| compound | space group | system | functional | remark | result |
|---|---|---|---|---|---|
| intermetallic Ag2Al5 | R-3m, #166 | - | revPBE | doubtful | density of states N(E) averaged over approximately EF ± 0.4 eV 0.358 states/eV per atom |
| Sc3BIn | R-3m | N substituting for B, 1 in 7 | DFT (r2SCAN) | doubtful | density of states N(E) averaged over approximately EF ± 0.4 eV 0.599 states/eV per atom |
| intermetallic MgAg2Cd | Fm-3m, #225 | - | RPBE | - | density of states N(E) averaged over approximately EF ± 0.4 eV 0.275 states/eV per atom |
| pyrite-type PtSb2 | Pa-3 | Pb substituting for Sb, 6.25% Pb | DFT (r2SCAN) | - | density of states N(E) averaged over approximately EF ± 0.4 eV 0.233 states/eV per atom |
| Al3 N1 P1 Sb1 | Cm, #8 | neutral P vacancy, supercell of 36 atoms | DFT (r2SCAN) | - | density of states N(E) averaged over approximately EF ± 0.4 eV 0.148 states/eV per atom |
| B2 AlNi | - | Ga atom occupying an Al lattice site, 1/16 substitution | DFT (r2SCAN) | - | density of states N(E) averaged over approximately EF ± 0.4 eV 0.436 states/eV per atom |
| niobium palladium silicide (NbPdSi) | Pnma, #62 | - | DFT (LDA) | - | density of states N(E) averaged over approximately EF ± 0.4 eV 0.588 states/eV per atom |
| ScZnSi | P-6m2 | Ti substituting for Sc, 8.33% Ti | r2SCAN+D3(BJ)-ATM | - | density of states N(E) averaged over approximately EF ± 0.4 eV 0.382 states/eV per atom |
| face-centered cubic iridium | - | - | DFT (LDA) | - | density of states N(E) averaged over approximately EF ± 0.4 eV 0.913 states/eV per atom |
| intermetallic NiCuAl | P3m1, #156 | Cd atom occupying a Cu lattice site, 11.1% Cd doping | DFT-PBE | - | density of states N(E) averaged over approximately EF ± 0.4 eV 0.594 states/eV per atom |
| titanium tantalum carbide (Ti2Ta2C3) | R3m, #160 | - | DFT-PBEsol | doubtful: the average over energy may be far from the value at the Fermi level itself, and can even change the other way | density of states N(E) averaged over approximately EF ± 0.4 eV 0.594 states/eV per atom |
| Ge1 In2 Te4 | - | Cl atom occupying a Te lattice site (6-fold site) in a sheet, 25% Cl doping | DFT (r2SCAN) | - | density of states N(E) averaged over approximately EF ± 0.4 eV 0.394 states/eV per atom |
| silicon carbide | I4/mmm, #139 | +2% biaxial strain in the (001) plane | DFT-PBE | doubtful | density of states N(E) averaged over approximately EF ± 0.4 eV 0.137 states/eV per atom |
| hafnium tin selenide (HfSnSe4) | C2/m, #12 | - | PBE+D3(BJ) | doubtful | density of states N(E) averaged over approximately EF ± 0.4 eV 0.231 states/eV per atom |
| WMoGe2Si2 | Amm2 | - | WC | - | density of states N(E) averaged over approximately EF ± 0.4 eV 0.202 states/eV per atom |
| indium gallium antimonide (In2GaSb3) | P3m1, #156 | - | DFT-PBE | doubtful | density of states N(E) averaged over approximately EF ± 0.4 eV 0.066 states/eV per atom |
| Mn3Fe3Ge2 | Amm2 | Co substituting for Mn (site 1 of 2), 16.7% Co | DFT (LDA) | - | density of states N(E) averaged over approximately EF ± 0.4 eV 1.184 states/eV per atom; electron spin polarization in an energy window around EF -3.51 %; net spin magnetization integrated over the cell 19.13 μ_B; highest spin moment of any atom 1.746 μ_B |
| C15 ZrMo2 | Fd-3m | Nb substituting for Mo, 25% Nb | WC | - | density of states N(E) averaged over approximately EF ± 0.4 eV 0.795 states/eV per atom |
| Laves phase KBi2 | - | - | DFT (r2SCAN) | doubtful: the k-mesh, or the interpolation on it, may be too coarse | density of states N(E) averaged over approximately EF ± 0.4 eV 0.266 states/eV per atom |
| intermetallic PdGa5 | I4/mcm, #140 | Co atom occupying a Pd lattice site, 1/4 substitution | DFT-PBEsol | doubtful | density of states N(E) averaged over approximately EF ± 0.4 eV 0.272 states/eV per atom |
| ScZn12 | C2/m | - | rev-vdW-DF2 | - | density of states N(E) averaged over approximately EF ± 0.4 eV 0.236 states/eV per atom |
| C1 N3 Ti8 | Cmmm, #65 | S atom occupying a N lattice site (site 2 of 2), 1/6 substitution | DFT-PBEsol | - | density of states N(E) averaged over approximately EF ± 0.4 eV 0.545 states/eV per atom |
| platinum dibismuthide | P31m, #157 | - | DFT (r2SCAN) | - | density of states N(E) averaged over approximately EF ± 0.4 eV 0.383 states/eV per atom |
| hexagonal close-packed aluminum | - | - | AM05 | - | density of states N(E) averaged over approximately EF ± 0.4 eV 0.420 states/eV per atom; maximum phonon frequency at Γ (simulation cell) 321.9 1/cm |
| ZrSnTe4 | P3m1 | neutral Zr vacancy, 24-atom cell | PBE+D3(BJ) | - | density of states N(E) averaged over approximately EF ± 0.4 eV 0.449 states/eV per atom |
| vanadium(III) fluoride | R-3c, #167 | - | DFT-PBEsol | doubtful | density of states N(E) averaged over approximately EF ± 0.4 eV 0.653 states/eV per atom; electron spin polarization in an energy window around EF 100 % |
| hafnium germanide (Hf3Ge2) | P4/mbm, #127 | - | SCAN | - | density of states N(E) averaged over approximately EF ± 0.4 eV 0.622 states/eV per atom |
| α-yttrium trialuminide | - | neutral Al self-interstitial, supercell of 24 atoms | DFT (r2SCAN) | - | density of states N(E) averaged over approximately EF ± 0.4 eV 0.268 states/eV per atom |
| niobium tungsten selenide (NbWSe4) | P-6m2, #187 | As atom occupying a Se lattice site (next to 3 Nb), 1/16 substitution | vdW-DF2 | - | density of states N(E) averaged over approximately EF ± 0.4 eV 0.445 states/eV per atom |
| C3 Si1 Ta4 | P6_3/mmc, #194 | As atom occupying a Si lattice site, 25% As doping | DFT-PBE | - | density of states N(E) averaged over approximately EF ± 0.4 eV 0.352 states/eV per atom |
| chromium diantimonide | Pnnm, #58 | Sn atom occupying a Sb lattice site, 1/16 substitution | DFT (LDA) | not the ground state | density of states N(E) averaged over approximately EF ± 0.4 eV 0.465 states/eV per atom; electron spin polarization in an energy window around EF -2.61 %; net spin magnetization integrated over the cell 23.85 μ_B; highest spin moment of any atom 3.382 μ_B |
| A15 Ta3Au | Pm-3n, #223 | - | DFT (r2SCAN) | doubtful | density of states N(E) averaged over approximately EF ± 0.4 eV 1.062 states/eV per atom |